Computed values

La2Pt3GaSi4 [C222, No. 21], Lu_La defect, 1 out of 6 by r²SCAN -> a 6.023 Å, b-axis length 6.034 Å, c-axis length 9.990 Å, average distance from the dopant site to its 16 nearest neighbors 3.229 Å, volume change per atom -1.329 %
Y6GaTe5 [C2/m, No. 12] by GGA-PBEsol -> incompressibility 64 GPa
TiIrCoAl [P4mm], (110) surface, 6.4 Å film by r²SCAN -> electronic DOS in a window of about ±0.2 eV centered on the Fermi energy 0.612 states/eV per atom
ordered Mg0.125Cd0.75Zn0.125Se [I-4m2, No. 119], Sb_Se defect (next to 3 Cd and 1 Mg), 1 out of 16 by r²SCAN (remark: doubtful: the k-mesh, or the interpolation on it, may be too coarse) -> a 8.556 Å, c-axis length 12.28 Å